Simulation summary

ordered CdSe0.75Te0.25 in Pc, Te-site Bi (Bi_Te), 1 in 4; r²SCAN; net spin moment of the cell 1 μB; largest spin moment on one atom 0.297 μB
ZrTi3Fe4H4 in Fmm2; HSE06 (remark: doubtful: a missing or small moment may come from starting with too little spin, or none); formation energy 0.1 eV per atom
InO in I4/mmm; MACE-MPA-0+D3(BJ) (machine-learned potential); elastic constant C11 98.42 GPa; elastic constant C12 99.28 GPa; elastic constant C13 47.36 GPa; elastic constant C33 134.3 GPa; elastic constant C44 16.93 GPa
Zr6AuBi2 in P31m; LDA (VWN); density of states within about 0.4 eV of the Fermi level 0.786 states/eV per atom
Y2ZnIn in Fm-3m; r²SCAN+SOC; formation energy -0.5 eV per atom
YGeS in P4/nmm; vdW-DF-cx (remark: doubtful: it includes the strain energy of another functional's geometry); formation energy -1.5 eV per atom
CaPt2GeSi in P4/nmm; PBEsol; lowest optical phonon at the zone centre (negative if imaginary) 53.24 cm⁻¹
ZrSe2I2 in P-1; BEEF-vdW; formation energy -1.0 eV per atom
ordered Zr0.75Ti0.25Te2 in R-3m, isolated sheet, 3 layers; r²SCAN+D3(BJ); work function 5.0 eV
K3InBr4 in I4/mmm, (100)-oriented surface, 13.1 Å film; PBEsol; ionization energy 4.5 eV
ordered ZrS0.5Se1.5 in Pmn2_1, isolated sheet, 1 layer; PET-MAD-S 1.6+D3(BJ) (machine-learned potential); cleavage energy 0.3 J/m²
RuNi2Cu in R3m, (11-20)-oriented surface, 7.7 Å film; HSE06; computed band gap 0.0 eV
NiAg6Zn in P4/mmm; LDA (remark: doubtful: it includes the strain energy of another functional's geometry); formation energy 0.1 eV per atom
Ti3CuAl8 in Imm2, neutral Al vacancy (site 7 of 8), 24-atom cell, from the pure elements; MS-PBEl (remark: doubtful: it includes the strain energy of another functional's geometry); formation energy 2.0 eV
Ru3Ir in Pmmn; PBEsol; formation energy -0.1 eV per atom
HfMn4In in F-43m, Hf-site Zr (Zr_Hf), 1 in 4; r²SCAN+rVV10; density of states within about 0.4 eV of the Fermi level 0.603 states/eV per atom; spin polarisation near the Fermi level -4.87 %; net spin moment of the cell 52.04 μB; largest spin moment on one atom 3.628 μB
gamma2-Mn5Al8 in R3m, Li substituting for Al (next to 7 Al and 5 Mn), 1 in 16; MACE-MPA-0 (machine-learned potential); substitution energy 0.8 eV
InAl2As2Sb in P3m1, neutral Sb vacancy (next to 1 Al and 3 In), 48-atom cell; PBEsol (remark: doubtful: the moment doesn't fit the electron count, so bands are partly filled on this k-mesh); net spin moment of the cell 0.742 μB; largest spin moment on one atom 0.071 μB
Ag5BiTe6 in C2/m, neutral Te vacancy (site 2 of 2), 36-atom cell; TM (remark: doubtful: the cells may differ in a second way, such as a distortion that only some of them made, so their differences needn't come from the stated change); density of states within about 0.4 eV of the Fermi level 0.488 states/eV per atom
TiPdZn2 in F-43m, (110) surface, 6.5 Å film; HSE06; density of states within about 0.2 eV of the Fermi level 0.524 states/eV per atom
ZrTiNbN3 in C2/c, (010) surface, 9.3 Å film; r²SCAN; surface energy 2.5 J/m²
zirconium orthosilicate in I4_1/amd, Si-site Rh (Rh_Si), 1 in 6; PBEsol; net spin moment of the cell 1 μB; largest spin moment on one atom 0.461 μB
ordered PtS0.5Se1.25Te0.25 in P3m1, neutral S vacancy (V_S) (site 1 of 2), 36-atom cell; HSE06+D3(BJ); density of states within about 0.4 eV of the Fermi level 0.176 states/eV per atom
A15 Ta3Au in Pm-3n; optB88-vdW; density of states within about 0.4 eV of the Fermi level 1.121 states/eV per atom
Hf5C3Sn2 in C2/m; vdW-DF3-opt1; density of states within about 0.4 eV of the Fermi level 0.280 states/eV per atom
Ca6Pt5Au in Immm; HSE06 (remark: doubtful: it includes the strain energy of another functional's geometry); formation energy -0.9 eV per atom
Ti3Cu2O in P4_132, Cu-site Mn (Mn_Cu), 1 in 8; AM05; density of states within about 0.4 eV of the Fermi level 0.973 states/eV per atom; spin polarisation near the Fermi level 0.42 %; net spin moment of the cell 1.306 μB; largest spin moment on one atom 2.412 μB
BaMg2LaCo in P4/mmm, neutral La vacancy, 30-atom cell; HSE06; density of states within about 0.4 eV of the Fermi level 0.591 states/eV per atom
Ca3PtZn3 in P-1, Zn-site Cu (Cu_Zn) (9-fold site), 1 in 12; PBEsol; density of states within about 0.4 eV of the Fermi level 0.584 states/eV per atom
ordered Mg2PtIn0.5Al0.5 in P-6m2, In-site Sn (Sn_In), 1 in 4; PBEsol (remark: doubtful); density of states within about 0.4 eV of the Fermi level 0.266 states/eV per atom
Ag4Cu5 in P-1; PBEsol; lowest optical phonon at the zone centre (negative if imaginary) 84.36 cm⁻¹
Hf2Rh6C in Fm-3m, neutral O in an interstitial position (O_i), 36-atom cell; r²SCAN; density of states within about 0.4 eV of the Fermi level 0.562 states/eV per atom